Computed values

VZr$_{3}$C$_{2}$N$_{2}$ (P-6m2)
functional: DFT-LDA
volume: 11.0 Å³ per atom

Cu$_{2}$SrO$_{2}$ (I4$_{1}$/amd), +2% strain applied along the [001] axis
functional: PBEsol+D3
volume: 13.9 Å³ per atom

Al$_{2}$NiMo (Fm-3m), +3% equibiaxial strain in (001)
functional: DFT (PBEsol)
volume: 13.7 Å³ per atom

RhNaCs$_{2}$Cl$_{6}$ (Fm-3m)
functional: TM
volume: 26.4 Å³ per atom

ordered ZnS$_{0.5}$Te$_{0.5}$ (R3m), +3% equibiaxial strain in (10-10)
functional: Stillinger-Weber (force field)
volume: 25.1 Å³ per atom

In$_{4}$N$_{3}$As (P3m1), -2.4% strain applied along the [0001] axis
functional: SOGGA
volume: 17.7 Å³ per atom

SnFe3Ge2 (P6/mmm), -1% uniaxial strain along [11-20]
functional: r2SCAN meta-GGA
volume: 15.6 Å³ per atom

MnSrCs$_{2}$I$_{2}$Br$_{4}$ (I4/mmm)
functional: DFT (PBEsol)
volume: 37.7 Å³ per atom

Ba6NaCd2In3 (Immm)
functional: HSE06 hybrid DFT
volume: 39.9 Å³ per atom

CdHg2BeTe4 (I-4)
functional: r2SCAN meta-GGA
volume: 31.6 Å³ per atom

ordered CdSe$_{0.25}$S$_{0.5}$Te$_{0.25}$ (Pm)
functional: TM
volume: 28.1 Å³ per atom

ordered Mg$_{0.5}$Zn$_{0.5}$O (P3m1), +3% strain applied along the [0001] axis
functional: MACE-MPA-0 (machine-learned potential)
volume: 12.4 Å³ per atom

Al$_{2}$PtNb (P4/mmm), -1.5% strain applied along the [001] axis
functional: HSE06 hybrid DFT
volume: 15.4 Å³ per atom

MgCd2HgTe4 (P-42m), at 3 GPa
functional: MACE-MPA-0 (machine-learned potential)
volume: 33.8 Å³ per atom

ordered ScZn$_{0.75}$Mg$_{0.25}$ (R-3m)
functional: PET-MAD-S 1.6 (machine-learned potential)
volume: 19.6 Å³ per atom

Ga$_{3}$IrSr (I4mm)
functional: DFT-LDA
volume: 19.4 Å³ per atom